{"compound": "hexagonal boron nitride", "system": "Al-O pair (Al_B–O_N), experimental lattice constants, q = -1", "method": "r²SCAN", "remark": "such values missed their lab check, which had only other elements", "B 1s ΔBE (initial state, defective minus perfect crystal, 2-atom average at 2.1 Å from the defect center) [eV]": 0.59, "B 1s ΔBE (initial state, defective minus perfect crystal, 2-atom average at 2.6 Å from the defect center) [eV]": -0.90, "B 1s initial-state CLS (binding-energy scale, perfect-crystal reference) of one atom at a distance of 2.8 Å from the defect centre [eV]": -2.16, "B 1s ΔBE (initial state, defective minus perfect crystal, 2-atom average at 3.0 Å from the defect center) [eV]": -1.03, "B 1s ΔBE (initial state, defective minus perfect crystal, 2-atom average at 4.4 Å from the defect center) [eV]": -1.12}